Calculations on orthorhombic HfTi₂TaNb₂N₆ (space group #25) with DFT-LDA yield a density of states within about 0.4 eV of the Fermi level of 0.415 states/eV per atom.
With DFT (PBE), we obtain for a neutral vacant arsenic site in tetragonal GeAs (supercell size: 32 atoms) a density of states within about 0.4 eV of the Fermi level of 0.330 states/eV per atom.
Calculations on a neutral vacant tellurium site (next to 3 Cd and 3 Mg) in rhombohedral CdMg₄SeTe₄ (space group #166) (supercell size: 30 atoms) with rev-vdW-DF2 yield a density of states within about 0.4 eV of the Fermi level of 0.128 states/eV per atom.
With optB86b-vdW, we obtain for rhombohedral CSi₃ (space group #160) (remark: doubtful) a density of states within about 0.4 eV of the Fermi level of 0.206 states/eV per atom.
Calculations on arsenic on the silicon site (next to 2 Co and 2 Ni) in orthorhombic CoNi₂Si₆ (space group #71) (substituted fraction x = 1/24) with AM05 yield a density of states within about 0.4 eV of the Fermi level of 0.203 states/eV per atom.
Calculations on a neutral vacant sulfur site in hexagonal Hf₂S (space group #194) (supercell size: 24 atoms) with DFT (PBE) yield a density of states within about 0.4 eV of the Fermi level of 0.478 states/eV per atom.
With DFT (r2SCAN), we obtain for Au substituting for Ir in hcp Ir (space group P63/mmc) (1 in 36) a density of states within about 0.4 eV of the Fermi level of 1.130 states/eV per atom.
Calculations on tetragonal RhPb₂ (space group #140) with DFT (r2SCAN) yield a density of states within about 0.4 eV of the Fermi level of 0.549 states/eV per atom.
With DFT (PBEsol), we obtain for Pt6GeGa2 (space group P-6) a density of states within about 0.4 eV of the Fermi level of 0.440 states/eV per atom.
Calculations on NiAs-type VP with DFT (PBE) yield a density of states within about 0.4 eV of the Fermi level of 0.621 states/eV per atom.
With DFT (PBEsol), we obtain for antiperovskite Ti₃AlN a density of states within about 0.4 eV of the Fermi level of 0.937 states/eV per atom.
Calculations on a neutral vacant molybdenum site (site 1 of 2) in orthorhombic WMoN₂ (space group #25) (supercell size: 32 atoms) with DFT (PBE) yield a density of states within about 0.4 eV of the Fermi level of 0.455 states/eV per atom.
With DFT-LDA, we obtain for neutral zirconium on the iridium site in tetragonal Zr₂Ir (space group #140) (supercell size: 24 atoms) a density of states within about 0.4 eV of the Fermi level of 1.149 states/eV per atom.
With DFT (PBE), we obtain for tetragonal TaNbC₂ (space group #123) a density of states within about 0.4 eV of the Fermi level of 0.330 states/eV per atom.
Calculations on ruthenium on the cobalt site in trigonal TiCoNiSi₆ (space group #156) (substituted fraction x = 1/4) with DFT (r2SCAN) yield a density of states within about 0.4 eV of the Fermi level of 0.277 states/eV per atom.
Calculations on monoclinic Mo₂PAs₃ (space group #8) with DFT (r2SCAN) yield a density of states within about 0.4 eV of the Fermi level of 0.304 states/eV per atom.
With r2SCAN+rVV10, we obtain for tetragonal Ta₂Se (space group #129) a density of states within about 0.4 eV of the Fermi level of 0.512 states/eV per atom.
With DFT (PBEsol), we obtain for a neutral Cd-on-As antisite (8-fold site) in RbCd4As3 (space group R-3m) (32-atom cell) a density of states within about 0.4 eV of the Fermi level of 0.143 states/eV per atom.
With PBE+D3(BJ), we obtain for a neutral vacant selenium site in trigonal NbSnS₃Se (space group #156) (supercell size: 24 atoms) a density of states within about 0.4 eV of the Fermi level of 0.279 states/eV per atom.
With DFT (r2SCAN), we obtain for the neutral hydrogen interstitial in monoclinic In₃Cu₅O₄ (space group #3) (supercell size: 24 atoms) a density of states within about 0.4 eV of the Fermi level of 0.125 states/eV per atom.
Calculations on Y substituting for Hf (site 2 of 2) in Hf2ZrTiSi4 (space group Pm) (under +4.5% of biaxial strain in the (001) plane (on the ordered crystal's own axes), 25% Y) with revPBE yield a density of states within about 0.4 eV of the Fermi level of 0.370 states/eV per atom.
Calculations on tellurium on the phosphorus site in tetragonal Sc₂PBr₃ (space group #123) (substituted fraction x = 1/4) with DFT (PBEsol) yield a density of states within about 0.4 eV of the Fermi level of 0.294 states/eV per atom.
Calculations on a neutral Sb-on-In antisite (next to 3 P and 1 Sb) in In2PSb (space group P3m1) (36-atom cell) with DFT-LDA yield a density of states within about 0.4 eV of the Fermi level of 0.091 states/eV per atom.
Calculations on tetragonal TiMoAl₆ (space group #123) ((001) biaxial strain, ε∥ = -1.2%) with DFT (PBEsol) yield a density of states within about 0.4 eV of the Fermi level of 0.344 states/eV per atom.